At the DFT-PBEsol level, a tetragonal Sr2ZrTiO6(1 0 0) slab (I4/m, No. 87) (11.2 Å slab) shows a surface energy γ of 1.1 J m⁻².

Measurements on CdO (Fm-3m) find a mean surface energy of 0.5 J/m² (rough surface enthalpy from heat of dissolution of powder, heat of solution calorimetry). According to SevenNet-l3i5 (machine-learned potential), a cubic CdO(1 1 0) slab (Fm-3m, No. 225) (10.1 Å slab) has a surface energy γ of 1.1 J m⁻².

At the rigid-ion Morse (force field) level, a layered α-LiAlO2(11-20) slab (8.4 Å slab) shows a surface energy γ of 2.6 J m⁻².

Experimentally, TaC (phase not stated) has a mean surface energy of 1.29 J/m² (1373 K). At the DFT (LDA) level, the (001) surface of rock-salt TaC (Fm-3m) (17.9 Å film) shows a surface energy γ of 2.1 J m⁻².

According to DFT-PBEsol, a monoclinic ordered GaAs0.75Sb0.25(0 1 0) slab (Cm, No. 8) (10.2 Å slab) has a surface energy γ of 0.5 J m⁻².

In the lab, the (0001) surface of Zn (P63/mmc) shows a surface energy of 0.575 J/m² (hcp, single crystal, (0001) face, cleavage). According to DFT-PBE, a hexagonal close-packed Zn(0001) slab (9.9 Å slab) has a surface energy γ of 0.3 J m⁻².

According to rigid-ion Morse (force field), a hexagonal ordered Mg0.5Zn0.5O(11-20) slab (P-6m2, No. 187) (3.5 Å slab) has a surface energy γ of 1.1 J m⁻².

According to DFT-PBE, a monoclinic CoFe(0 1 0) slab (P21/m, No. 11) (8.0 Å slab) has a surface energy γ of 2.3 J m⁻².

At the PET-OMat-S (machine-learned potential) level, a CsCl-type FeRh(1 1 0) slab (8.4 Å slab) shows a surface energy γ of 1.9 J m⁻².

According to DFT-PBE, an orthorhombic ZnSn2O5(0 0 1) slab (Cmcm, No. 63) (5.1 Å slab) (remark: doubtful: it includes the strain energy of another functional's geometry) has a surface energy γ of 1.6 J m⁻².

According to DFT-PBEsol, a FeB-type HfSi(0 1 0) slab (Pnma, No. 62) (7.5 Å slab) has a surface energy γ of 2.1 J m⁻².

According to DFT-PBE, the (100) surface of BaCdSbF (P4/nmm) (4.6 Å film) has a surface energy γ of 0.4 J m⁻².

At the DFT-PBE level, an orthorhombic Ta2VC3(0 1 0) slab (Immm, No. 71) (8.7 Å slab) (remark: doubtful: it includes the strain energy of another functional's geometry) shows a surface energy γ of 1.4 J m⁻².

According to DFT-PBEsol, the (010) surface of Li4SiGeO6 (Cm) (9.5 Å film) has a surface energy γ of 0.6 J m⁻².

At the PBE+D3(BJ) level, the (100) surface of Ga2AlP3 (I-4m2) (3.9 Å film) (remark: doubtful: it includes the strain energy of another functional's geometry) shows a surface energy γ of 0.9 J m⁻².

Experimentally, W (Im-3m) has a mean surface energy of 2.9 J/m² (crystal-vapor). At the MEAM (force field) level, a W(1 1 0) slab (11.2 Å slab) shows a surface energy γ of 3.4 J m⁻².

According to DFT-PBEsol, an orthorhombic ZrTa(0 1 0) slab (Cmmm, No. 65) (9.5 Å slab) has a surface energy γ of 1.8 J m⁻².

According to DFT-PBE, the (110) surface of chalcopyrite CuGaSe2 (I-42d) (5.9 Å film) (remark: doubtful: it includes the strain energy of another functional's geometry) has a surface energy γ of 0.3 J m⁻².

According to MACE-MPA-0 (machine-learned potential), an orthorhombic CuSn4(1 1 0) slab (Ccce, No. 68) (11.1 Å slab) has a surface energy γ of 0.4 J m⁻².

According to SevenNet-l3i5 (machine-learned potential), a tetragonal Nd2O2Te(1 0 1) slab (I4/mmm, No. 139) (3.8 Å slab) has a surface energy γ of 0.6 J m⁻².

According to MACE-MPA-0 (machine-learned potential), a B2 LiHg(1 1 0) slab (11.5 Å slab) has a surface energy γ of 0.5 J m⁻².

At the DFT-PBEsol level, a monoclinic ordered In0.6Ga0.4As(11-20) slab (Cm, No. 8) (4.2 Å slab) shows a surface energy γ of 0.5 J m⁻².

According to DFT-PBE, the (001) surface of SrPtIn2 (Cmcm) (8.0 Å film) has a surface energy γ of 0.8 J m⁻².

According to PET-MAD-S 1.6 (machine-learned potential), an AlAs(1 1 0) slab (8.1 Å slab) has a surface energy γ of 0.8 J m⁻².

At the PET-OMat-S (machine-learned potential) level, the (001) surface of wulfenite (PbMoO4) (I41/a) (9.0 Å film) shows a surface energy γ of 0.2 J m⁻².

At the DFT-PBEsol level, a rhombohedral SrAg4Sb2(10-10) slab (R-3m, No. 166) (6.8 Å slab) shows a surface energy γ of 0.9 J m⁻².

According to DFT-PBEsol, an orthorhombic TiNb2CN2(0 1 0) slab (Imm2, No. 44) (8.7 Å slab) has a surface energy γ of 1.7 J m⁻².

According to EAM (force field), a rhombohedral AlCu(11-20) slab (R-3m, No. 166) (7.0 Å slab) has a surface energy γ of 1.4 J m⁻².

At the DFT-PBE level, a hexagonal CoCu(11-20) slab (P-6m2, No. 187) (7.4 Å slab) (remark: doubtful: it includes the strain energy of another functional's geometry) shows a surface energy γ of 2.4 J m⁻².

At the RPBE level, a rhombohedral ordered Ga0.5Al0.5(10-10) slab (R-3m, No. 166) (5.0 Å slab) (remark: doubtful: it includes the strain energy of another functional's geometry) shows a surface energy γ of 0.5 J m⁻².

At the PET-MAD-S 1.6 (machine-learned potential) level, a monoclinic ordered In0.25Ga0.75As(0 1 0) slab (Cm, No. 8) (8.3 Å slab) shows a surface energy γ of 0.5 J m⁻².

At the DFT-r2SCAN level, an orthorhombic Ti3MoN2(0 1 0) slab (Imm2, No. 44) (8.3 Å slab) shows a surface energy γ of 2.0 J m⁻².